Task: estimate the GGA-PBEsol result for CoAl4 (No. 166).
Answer: lowest q = 0 optical phonon frequency ν_opt (minus sign if imaginary) 92.27 1/cm

Q: What does r²SCAN give for rhombohedral Bi (R-3m) (-0.8% biaxial strain in the (11-20) plane)?
A: The lowest q = 0 optical phonon frequency ν_opt (minus sign if imaginary) is 85.94 1/cm.

Q: What does r²SCAN give for Zn5S2Se2Te (No. 160)?
A: The lowest q = 0 optical phonon frequency ν_opt (minus sign if imaginary) is 36.28 1/cm.

Task: estimate the PET-OMat-S (machine-learned potential) result for Cd3SSe2 (No. 119).
Answer: lowest q = 0 optical phonon frequency ν_opt (minus sign if imaginary) 40.97 1/cm, directionally averaged lattice thermal conductivity κL at 300 K 9.926 W/m-K, lattice thermal conductivity κ⊥ (normal to c) at 300 K 10.56 W/m-K, c-axis lattice thermal conductivity at 300 K 8.654 W/m-K and average lattice thermal conductivity of the isotopically pure crystal at 300 K 10.21 W/m-K

Task: estimate the r²SCAN result for TbRu2B2 (No. 139).
Answer: lowest q = 0 optical phonon frequency ν_opt (minus sign if imaginary) 92.76 1/cm

Task: estimate the GGA-PBEsol result for CaPd3ZnAl (No. 10).
Answer: lowest q = 0 optical phonon frequency ν_opt (minus sign if imaginary) 75.72 1/cm

Task: estimate the PET-OMAD-S+D3(BJ) (machine-learned potential) result for NOClF4 (I4cm) (at 1.5 GPa).
Answer: lowest q = 0 optical phonon frequency ν_opt (minus sign if imaginary) 89.05 1/cm

Task: estimate the r²SCAN result for RbTlPdF3Br (No. 6).
Answer: lowest q = 0 optical phonon frequency ν_opt (minus sign if imaginary) 24.49 1/cm, average electronic part of the relative permittivity 3.199 and directionally averaged long-wavelength refractive index 1.789